HISS gives the (100) PdHf$_{2}$Si$_{2}$ surface in #12 (17.9 Å thick layer) a work function of 4.06 eV.
HSE06 predicts that the (010) La$_{6}$PSb$_{5}$ surface in #12 (20.3 Å thick layer) has a work function of 3.86 eV.
HISS gives the (110) Mn$_{4}$MoV$_{5}$ surface in #123 (8.1 Å thick layer) a work function of 4.95 eV.
PBEsol gives the (100) V$_{2}$HfP surface in #63 (6.7 Å thick layer) a work function of 3.69 eV.
PBEsol predicts that the (110) L10 RhV surface (21.0 Å thick layer) has a work function of 4.68 eV.
HSE06+D3(BJ) predicts that an atomically thin sheet of Nb$_{2}$Te in #129 (layer count 2) has a work function of 3.81 eV.
HSE06 predicts that the (101) Ag$_{4}$RhSc$_{5}$ surface in #123 (6.5 Å thick layer) has a work function of 3.26 eV.
r2SCAN+SOC gives the (110) surface of Mg5Rh4Pt in P4/mmm (8.7 Å film) a work function of 4.31 eV.
PBEsol gives a slab model of the (010) surface of Sn$_{2}$Ir$_{2}$Ba (ca. 12 Å thick, in the ordered crystal's own setting, outermost Sn sites occupied by Si) a work function of 3.86 eV.
r2SCAN+rVV10 gives the (0001) Co$_{3}$V surface in #166 (19.9 Å thick layer) (remark: doubtful) a work function of 5.09 eV.
HSE06 predicts that the (100) Cu$_{5}$Pd surface in #65 (5.5 Å thick layer) has a work function of 4.48 eV.
r2SCAN predicts that the (001) Zr$_{4}$HfC$_{4}$N surface in #139 (11.6 Å thick layer) has a work function of 3.55 eV.
PBEsol predicts that the (010) PtHf$_{2}$Ge$_{2}$ surface in #12 (4.0 Å thick layer) has a work function of 4.45 eV.
PBEsol predicts that the (001) GaPdY surface in #62 (7.5 Å thick layer) has a work function of 3.29 eV.
MS-B86bl predicts that a slab model of the (100) surface of AgBaSb (ca. 7 Å thick, in the ordered crystal's own setting, outermost Ag sites occupied by Au) has a work function of 3.09 eV.
HSE06 gives the (100) GaCuPt$_{2}$ surface in #139 (4.0 Å thick layer) a work function of 4.96 eV.